PBEsol on HSE06 geometries gives a B-on-N antisite (B(N)) in c-boron nitride (charge -1, spin 1/2, about C3v symmetry, nucleus: N with 4 B at 1.56 Å, 5.04 Å from the atom with the most spin, mean of 3 alike) an a_iso(¹⁴N) of 0.92 MHz, a ¹⁴N anisotropic hyperfine constant b (A∥ = a + 2b) of 0.28 MHz, a C_Q(¹⁴N) of -0.10 MHz and a Voronoi atomic spin population ρ of 0.004 electrons.

DD-PBE0 on HSE06 geometries predicts that a Ca atom occupying an Al lattice site (Ca(Al)) in wurtzite aluminium nitride (charge 0, spin 1/2, about Cs symmetry, nucleus: N with 3 Al at 1.90 to 1.94 Å and 1 Ca at 2.22 Å, with the most spin) has an a_iso(¹⁴N) of 22.8 MHz, a ¹⁴N anisotropic hyperfine constant b (A∥ = a + 2b) of 35.5 MHz, a C_Q(¹⁴N) of 5.06 MHz and a Voronoi atomic spin population ρ of 0.747 electrons.

DD-PBE0 on HSE06 geometries predicts that a Ca–Li defect pair (Ca(Ga)–Li(i)) in wurtzite gallium mononitride in P63mc (charge +1, spin 1/2, about Cs symmetry, nucleus: N with 4 Ga at 1.92 to 1.95 Å, 2.81 Å from the atom with the most spin, mean of 2 alike) has an a_iso(¹⁴N) of 3.80 MHz, a ¹⁴N anisotropic hyperfine constant b (A∥ = a + 2b) of 3.71 MHz, a C_Q(¹⁴N) of 0.27 MHz and a Voronoi atomic spin population ρ of 0.066 electrons.